Computed values

| crystal | system | theory | remark | result |
|---|---|---|---|---|
| an extra B atom in amorphous Ti37Al27C36 | mean over cells, without zero-point energy | RPBE on rescaled r²SCAN geometries | not checked against measurements; for H in metallic glasses such barriers are mostly above the measured ones; a learned potential made the glass | permeation activation energy of boron per atom, relative to α-rhombohedral B 1.43 eV |
| an extra H atom in amorphous Ru72B28 | in one cell, at the highest saddle of the easiest endless path, with nearby atoms Ru 1.71, Ru 1.74, Ru 1.76, B 1.93 Å away, without zero-point energy | RPBE on rescaled r²SCAN geometries | the same calculation in r2SCAN missed its lab check on diffusion barriers; for H in metallic glasses such barriers are mostly above the measured ones; a learned potential made the glass | activation energy of permeability (per atom, from H2 gas) 0.75 eV; activation barrier for diffusion 0.60 eV |
| one helium atom introduced into the amorphous Ta4N5 structure | in one cell, at the highest saddle of the easiest endless path, with nearby atoms Ta 1.88, N 2.10, Ta 2.11, Ta 2.28 Å away, without zero-point energy | r2SCAN meta-GGA | not checked against measurements; for H in metallic glasses such barriers are mostly above the measured ones; a learned potential made the glass | activation energy for helium permeation per atom, relative to the gas 4.06 eV; activation barrier for diffusion 3.41 eV |
| one boron atom introduced into the amorphous Ta4N5 structure | in one cell, at the highest saddle of the easiest endless path, with nearby atoms N 1.44, N 1.55, Ta 2.41, Ta 2.47, Ta 2.71 Å away, without zero-point energy | RPBE on rescaled r²SCAN geometries | not checked against measurements; for H in metallic glasses such barriers are mostly above the measured ones; a learned potential made the glass | permeation activation energy of boron per atom, relative to α-rhombohedral B 2.09 eV |